DFT results

| Compound | Space group | System | Functional | Remark | Result |
|---|---|---|---|---|---|
| LaInOSe2(101) | P4/nmm, tetragonal | 7.8 Å film | N12 | - | valence band maximum below the vacuum level 3.94 eV |
| Sr6Sn2O | P21/c, monoclinic | neutral vacant oxygen site, 36-atom cell | HISS | doubtful: the k-mesh, or the interpolation on it, may be too coarse | net spin magnetic moment per cell 2 μ_B; largest on-site spin moment 0.087 μ_B |
| Y2Ir3Zn | R-3m | neutral Ir-on-Y antisite, 24-atom cell | GGA-PBEsol | - | mean density of states in a window of roughly ±0.4 eV centred on EF 0.811 states/eV per atom |
| Ga12Al9Ge2P19 | P3 | far pair | HSE | doubtful: it includes the strain energy of another functional's geometry | pair interaction energy (negative = attractive) -0.170 eV |
| CaMgAu2(11-20) | R-3m, rhombohedral | 11.6 Å film | GGA-PBEsol | - | mean density of states in a window of roughly ±0.2 eV centred on EF 0.406 states/eV per atom |
| Te5S | P1, triclinic | - | r²SCAN+D3(BJ)-ATM+SOC | - | formation energy 0.01 eV per atom |
| Ag2CdSiSeTe3(010) | Cm, monoclinic | 8.8 Å film | r²SCAN+D3(BJ) | - | valence band maximum below the vacuum level 5.50 eV |
| CsAgTeS3(001) | P21/c, monoclinic | 8.2 Å film | MACE-MPA-0 (machine-learned potential) | - | surface formation energy 0.20 J/m² |
| CsFe2SbP | Cmcm | - | TM | doubtful: it includes the strain energy of another functional's geometry | formation energy -0.18 eV per atom |
| Co8Ge | I4/mmm, tetragonal | neutral germanium on the cobalt site (next to 11 Co and 1 Ge), 27-atom cell | GGA-PBEsol | - | mean density of states in a window of roughly ±0.4 eV centred on EF 1.135 states/eV per atom; spin polarization P close to the Fermi level -47.76 %; net spin magnetic moment per cell 30.53 μ_B; largest on-site spin moment 1.495 μ_B |
| FePt4Pd(110) | P4/mmm, tetragonal | 5.8 Å film | vdW-DF2 | - | total magnetic moment per atom 0.64 Bohr magnetons per atom |
| Hf2ZrS4Se2 | - | sheet | N12-SX | - | CBM depth below vacuum 4.76 eV |
| FeCo3 | R-3m, rhombohedral | - | HISS | - | mean density of states in a window of roughly ±0.2 eV centred on EF 0.277 states/eV per atom; spin polarization P close to the Fermi level -33.52 %; largest on-site spin moment 3.209 μ_B |
| Hf4AuC2P | P-6m2, hexagonal | - | r²SCAN | - | calculated E_gap 0.00 eV |
| CaMg5Ag2(100) | Immm, orthorhombic | 7.2 Å film | r²SCAN | - | surface formation energy 0.78 J/m² |
| YLuN2 | P-3m1, trigonal | - | r²SCAN | - | formation energy -2.06 eV per atom |
| ScIr6Si4 | P-6m2, hexagonal | neutral vacant iridium site (11-fold site), 33-atom cell | OFR2 | - | mean density of states in a window of roughly ±0.4 eV centred on EF 0.350 states/eV per atom |
| ordered In0.5Ga0.5N | Pc, monoclinic | arsenic atom occupying a nitrogen lattice site (site 3 of 4), 1 in 16 | r²SCAN | - | substitution energy E_sub 1.62 eV |
| Y7Co2Te2 | Imm2 | - | PBEsol+DMFT | - | largest long-lived d-shell local moment in the paramagnetic state 0.160 μ_B; largest instantaneous d-shell moment m_inst 1.453 μ_B; quasiparticle mass renormalisation 1.099 |
| ordered In0.75Ga0.25P0.25Sb0.75 | R3m, rhombohedral | neutral gallium self-interstitial, 32-atom cell, from the pure elements | PET-MAD-S 1.6 (machine-learned potential) | - | E_form 1.53 eV |
| D022 MoNi3(100) | - | 5.3 Å film | r²SCAN | - | avg. NN distance rNN 2.451 Å; vertical distance between the film's topmost and bottommost nuclei 3.550 Å; smallest interatomic separation 2.433 Å |
| γ′-trinickel aluminide | Pm-3m, cubic | germanium atom occupying a nickel lattice site, 1 in 24 | MS-PBEl | doubtful: it includes the strain energy of another functional's geometry | substitution energy E_sub -0.35 eV |
| BaSrCa2Sb2O(100) | I4mm, tetragonal | 9.6 Å film | HISS | - | calculated Eg (direct) 0.705 eV |
| Mg4In2N(110) | I41/amd, tetragonal | 7.7 Å film | r²SCAN | - | surface formation energy 1.03 J/m² |
| HfNbCoSi2(010) | C2/m, monoclinic | 7.6 Å film | SG4 | - | WF 4.34 eV |
| La6SbTe3S2 | C2/m, monoclinic | - | r²SCAN | - | V/N 31.4 Å^3/atom |
| B1 lanthanum nitride | - | - | GGA-PBEsol | - | VRH shear modulus G 68.86 GPa; aggregate Young's modulus Y (VRH) 175.6 GPa; C11 220.5 GPa; C12 84.87 GPa; C44 69.57 GPa; Poisson's ratio (Hill) 0.275 |
| SrZrPt2(110) | P4/mmm, tetragonal | 12.0 Å film | r²SCAN | - | WF 2.93 eV |
| Ag2Cu(100) | P4/nmm, tetragonal | 9.9 Å film | r²SCAN | - | mean density of states in a window of roughly ±0.2 eV centred on EF 0.288 states/eV per atom |
| TaWS2Se2 | P3m1, trigonal | molybdenum atom occupying a tungsten lattice site, 1 in 4 | rev-vdW-DF2 | - | substitution energy E_sub -0.33 eV |
| K2Mg2AsSb | P4mm | - | HSE | - | effective mass of electrons 0.18 mₑ |
| cubic titanium trialuminide | - | sodium atom occupying a titanium lattice site, 1 in 8 | LDA | - | mean density of states in a window of roughly ±0.4 eV centred on EF 0.492 states/eV per atom |